Computed values

When Ba4AsPI2 (P2/m, no. 10) is calculated with r2SCAN+rVV10, the hole mass (along b) is 2.4 m_e, the hole mass (at 12° from the normal to the bc plane) is 5.4 m_e and the hole mass (at 12° from c) is 9.5 m_e.
When CuLi6B4O10 (P-1, no. 2) is calculated with r2SCAN+U, the energy above hull is 8 meV/atom and the density is 2.61 g/cm³.
When CrPt6Cu5 (Immm) is calculated with r²SCAN, the nearest neighbours (Cr–Pt) is 2.63 Å and the nearest neighbours (Pt–Cu) is 2.64 Å.
When Co2TeO3 (C2/c, no. 15) is calculated with r2SCAN+U, the mean electron mass is 0.79 electron masses.
We ran r²SCAN on Nb4MnS8 (P63/mmc, no. 194) and found that its reflectance (450 nm) is 37 %, its reflectance (550 nm) is 35 %, its reflectance (633 nm) is 32 % and its reflectance (650 nm) is 32 %.
When WCo8 (I4/mmm) is calculated with r²SCAN, the states at Fermi level with spin-orbit coupling is 1.00 per eV per atom and the cohesive energy with spin-orbit coupling is 4.81 eV/atom.
When PdIrY2Si4 (Amm2, no. 38) is calculated with r²SCAN, the interband ε2 (0.5 eV) is 47, the interband ε2 (0.75 eV) is 38, the interband ε2 (1 eV) is 29, the interband ε2 (1.25 eV) is 21, the interband ε2 (1.5 eV) is 17 and the interband ε2 (2 eV) is 13.
We ran r²SCAN on Sr2CmO4 (Pbam, no. 55) and found that its volume is 16 Å³ per atom.
When IrNiSe6 (P-1, no. 2) is calculated with HSE, the theoretical least direct gap is 1.08 eV and the theoretical band gap with spin-orbit coupling is 0.88 eV.
When KRbAsH (Cm, no. 8) is calculated with r2SCAN+rVV10, the energy of formation is -0.4 eV per atom.
We ran r²SCAN on CsRb2PaS4 (C2/m) and found that its r2SCAN gap without the coupling is 1.95 eV.
When BiKRb2Br6 (P21/c, no. 14) is calculated with r2SCAN+rVV10, the nearest neighbours (Bi–Br) is 2.85 Å, the nearest neighbours (K–Br) is 3.15 Å and the nearest neighbours (Rb–Br) is 3.39 Å.
When Pt6PaLi (P4/mmm, no. 123) is calculated with r²SCAN, the mean Bader basin volume (Li) is 3.2 Å³, the mean Bader basin volume (Pa) is 15.9 Å³ and the mean Bader basin volume (Pt) is 18.4 Å³.
When RuLuB2 (Pnma, no. 62) is calculated with r²SCAN, the absorption of a small sphere in water (400 to 700 nm) is 13 μm²/μm³ and the absorption of a small sphere in water (700 to 1350 nm) is 4.3 μm²/μm³.
We ran r²SCAN on La5Fe2Ag (I4/mcm) and found that its volume is 29 Å³ per atom.
We ran r²SCAN on Rb3LiOsO4 (C2/c) and found that its distance to the next valence band of its spin is 0.00 eV.
When CoPt(NH3)4(C2O4)2·4H2O (I222) is calculated with r2SCAN+U+rVV10, the electron mass (along a) is 14 m_e and the electron mass (along b) is 24 m_e.
We ran r2SCAN+rVV10 on NH4Sn(C2O4)F (P21/c, no. 14) and found that its mean Bader charge (N) is -1.19 e, its mean Bader charge (H) is 0.51 e, its mean Bader charge (Sn) is 1.52 e, its mean Bader charge (C) is 1.73 e, its mean Bader charge (O) is -1.26 e and its mean Bader charge (F) is -0.79 e.
When NiSmAs (P-6m2, no. 187) is calculated with r²SCAN, the elastic constant (C11) is 211 GPa, the elastic constant (C12) is 107 GPa, the elastic constant (C13) is 67.2 GPa, the elastic constant (C33) is 149 GPa and the elastic constant (C44) is 59.3 GPa.
We ran r²SCAN on Ga2ZnPt2NiZr3 (Amm2, no. 38) and found that its electrons per atom (filled shells, Zr 4d) is 3.1, its band centre from the Fermi level (filled shells, Zr 4d) is -2.64 eV, its electrons per atom (filled shells, Ni 3d) is 8.9, its band centre from the Fermi level (filled shells, Ni 3d) is -2.04 eV, its electrons per atom (filled shells, Pt 5d) is 8.8 and its band centre from the Fermi level (filled shells, Pt 5d) is -4.18 eV.
We ran r²SCAN on recoil-free γ-ray resonance absorption by antimony-121 in Bi2Ni4Zr2HfSb2 (I-42m, no. 121) and found that its isomer shift against InSb (Sb) is 2.18 mm/s, its quadrupole coupling (Sb) is 2.65 mm/s, its field gradient Vzz (Sb) is -6.05 ×10²¹ V/m² and its field gradient's asymmetry (Sb) is 0.83.
We ran r²SCAN on In2Ti3Se6 (P-1) and found that its largest spin moment within a sphere is 0.55 μB.
We ran r²SCAN on ordered Ba0.25Sr0.5Ca0.25 (Pmmm, no. 47) and found that its net moment is 0.0 μB per atom.
When InPt6Mo (P4/mmm, no. 123) is calculated with r²SCAN, the sizes of spin moments (with spin-orbit coupling, Mo) is 0.88 μB and the net spin moment (with spin-orbit coupling) is 1.12 μB per formula unit.
We ran r2SCAN+rVV10 on Sn3SrSb4 (Pnma, no. 62) and found that its plasma frequency is 0.50 eV, its rms Fermi velocity is 3.54 ×10⁵ m/s, its resistivity times mean free path is 765 ×10⁻¹⁶ Ω m², its lowest plasma frequency is 0.34 eV, its highest plasma frequency is 0.58 eV and its resistivity times mean free path along best axis is 579 ×10⁻¹⁶ Ω m².
When Y6P2Te3Se (C2/m, no. 12) is calculated with r2SCAN+rVV10, the interband ε2 (0.5 eV) is 61, the interband ε2 (0.75 eV) is 21, the interband ε2 (1 eV) is 7.5, the interband ε2 (1.25 eV) is 4.5, the interband ε2 (1.5 eV) is 7.9 and the interband ε2 (2 eV) is 5.1.
When CuSr2Ba (Pnna, no. 52) is calculated with r²SCAN, the volume is 48 Å³ per atom.
When C12H10CrO3S (P21, no. 4) is calculated with r2SCAN+rVV10, the mean Bader basin volume (Cr) is 8.8 Å³, the mean Bader basin volume (H) is 6.5 Å³, the mean Bader basin volume (C) is 9.7 Å³, the mean Bader basin volume (O) is 19.5 Å³ and the mean Bader basin volume (S) is 28.2 Å³.
When C6H12CuN4OS2 (Cc) is calculated with r2SCAN+rVV10 shifted to the HSE06 gap, the refractive index at 589 nm (at 17° from a) is 1.67, the refractive index at 589 nm (along b) is 1.68 and the refractive index at 589 nm (at 11° from c) is 1.85.
When ordered Sr2In0.5Al0.5 (P-1, no. 2) is calculated with r²SCAN, the energy of formation is -0.3 eV per atom.
When PdY2La (Pnma, no. 62) is calculated with r²SCAN, the plasma frequency is 1.47 eV, the rms Fermi velocity is 1.95 ×10⁵ m/s, the resistivity times mean free path is 48.2 ×10⁻¹⁶ Ω m², the lowest plasma frequency is 1.28 eV, the highest plasma frequency is 1.65 eV and the resistivity times mean free path along best axis is 39.5 ×10⁻¹⁶ Ω m².
When MoLaB4 (Pbam, no. 55) is calculated with r²SCAN, the hole mass (along c) is 0.39 m_e, the hole mass (along a) is 0.67 m_e and the hole mass (along b) is 1.4 m_e.